DFT results

[DFT (PBE)] FeNi2 in No. 65: longest distance from Fe to its first shell of neighbours = 2.530 Å
[DFT (PBEsol)] triiron carbide in No. 62, -2.4% biaxial strain in the (001) plane: longest distance from Fe to its first shell of neighbours = 1.966 Å, strain normal to the (001) plane = 2.679 %
[DFT (PBEsol)] Fe3Co3Ni2 in No. 47, at 2 GPa: longest distance from Fe to its first shell of neighbours = 2.506 Å, change in volume = -0.910 %
[DFT (PBE)] MoFeB in No. 69, +1% biaxial strain in the (001) plane: longest distance from Fe to its first shell of neighbours = 2.948 Å, strain normal to the (001) plane = -0.708 %
[DFT (PBEsol)] Mn2FePtNi4 in No. 25, +1.5% biaxial strain in the (010) plane: longest distance from Fe to its first shell of neighbours = 2.625 Å, strain normal to the (010) plane = -1.781 %
[DFT (PBEsol)] FeCoB in No. 46, -0.75% biaxial strain in the (001) plane: longest distance from Fe to its first shell of neighbours = 2.648 Å, strain normal to the (001) plane = 0.636 %
[DFT (PBEsol)] FePt2Cu in Pmmm, +1% uniaxial strain along [010]: longest distance from Fe to its first shell of neighbours = 2.757 Å, mean transverse strain = -0.375 %
[DFT (PBEsol)] Fe2CoPt2Ir3 in Pmm2, -1% biaxial strain in the (010) plane: longest distance from Fe to its first shell of neighbours = 2.733 Å, strain normal to the (010) plane = 1.059 %
[DFT-LDA] Fe2CoNi in No. 47: longest distance from Fe to its first shell of neighbours = 2.473 Å
[DFT (PBEsol)] FeCoB2 in No. 31: longest distance from Fe to its first shell of neighbours = 2.129 Å
[DFT (PBEsol)] Fe2Co3Ni3 in No. 47, +1.5% biaxial strain in the (001) plane: longest distance from Fe to its first shell of neighbours = 2.507 Å, strain normal to the (001) plane = -1.959 %
[DFT (PBE)] Cs2MnFeS4 in Imm2, -1% biaxial strain in the (001) plane (remark: not the ground state): longest distance from Fe to its first shell of neighbours = 2.216 Å, strain normal to the (001) plane = 0.231 %